First-principles data

| crystal | symmetry | functional | stiffness matrix element C44 [GPa] | Poisson's ratio (Voigt–Reuss–Hill average) | longitudinal wave speed c_L in a polycrystal [km s⁻¹] | v_t (polycrystal) [km s⁻¹] | Debye temperature Θ_D from the average sound velocity [K] |
|---|---|---|---|---|---|---|---|
| tetragonal Cs₃TaO₈ | I4̄2m, tetragonal | r²SCAN | 8.69 | 0.324 | 3.028 | 1.544 | 192.7 |
| rhombohedral MgPbSeTe | R3m, rhombohedral | PET-MAD-S 1.6 (machine-learned potential) | 26.47 | 0.280 | 3.456 | 1.909 | 209.2 |